Computed values

Mn3Pd5 (Cmmm), wavelength: 827, thickness: 10 by r2SCAN, from the optical spectrum → plasma energy of the free electrons 4.64 eV